| crystal | case | functional | remark | result |
|---|---|---|---|---|
| pseudomorphic Al0.25Ga0.75N/GaN(0001) | N vacancy (charge -1; 6.2 Å into the GaN from the interface at the N face (000-1) of GaN; nearest its centre are Ga at 1.8 Å, Ga at 1.8 Å and Ga at 1.8 Å) in a stack | PBEsol on HSE06 geometries | atoms' shifts narrowly missed their lab check; one small model of the interface; the alloy is an ordered stand-in | defect-induced initial-state Ga 2p binding-energy shift averaged over 3 atoms 1.8 Å from the defect center (lower-valued of 2 site types at that distance) -0.28 eV; initial-state ΔBE(Ga 2p) due to the defect (single atom, higher ΔBE of 2 site types 1.8 Å from defect center) -0.24 eV; average initial-state N 1s BE shift due to the defect for 3 atoms 3.0 Å from its center -0.19 eV; average initial-state N 1s BE shift due to the defect for 2 atoms 3.1 Å from its center -0.24 eV; defect-induced initial-state Ga 2p CLS of a single atom at 3.2 Å from the centre of the defect -0.37 eV; average initial-state N 1s BE shift due to the defect for 2 atoms 3.2 Å from its center -0.42 eV |
| a-Al2O3/(-201) β-Ga2O3 heterostructure | interstitial H (charge -1; 1.1 Å into the amorphous Al2O3 from the interface; nearest its centre are H at 0.0 Å, Ga at 1.6 Å and Al at 2.3 Å) in a stack | PBEsol on HSE06 geometries | atoms' shifts narrowly missed their lab check; one small model of the interface; the glass has partly ordered | defect-induced initial-state Ga 2p CLS of a single atom at 1.6 Å from the centre of the defect -0.90 eV; defect-induced initial-state Al 2p CLS of a single atom at 2.3 Å from the centre of the defect -0.36 eV; defect-induced initial-state O 1s CLS of a single atom at 2.3 Å from the centre of the defect -0.45 eV; defect-induced initial-state Al 2p CLS of a single atom at 2.5 Å from the centre of the defect -0.34 eV; defect-induced initial-state O 1s CLS of a single atom at 2.5 Å from the centre of the defect -1.04 eV; defect-induced chemical shift of the oxygen 1s binding energy (initial state, one atom, 3rd highest value among 3 environments at 2.6 Å from the defect centre) -0.98 eV |
| Al2O3 on As-terminated GaAs(001) | As dangling bond (backed by two Ga and one Al) (charge +1; 1.0 Å into the GaAs from the interface; nearest its centre are As at 0.0 Å, As at 2.5 Å and Ga at 2.5 Å) in a stack | PBEsol on HSE06 geometries | atoms' shifts narrowly missed their lab check; one small model of the interface | defect-induced initial-state Ga 2p CLS of a single atom at 4.0 Å from the centre of the defect 0.41 eV; defect-induced initial-state Al 2p CLS of a single atom at 4.0 Å from the centre of the defect 0.18 eV; defect-induced initial-state Al 2p CLS of a single atom at 4.1 Å from the centre of the defect 0.16 eV |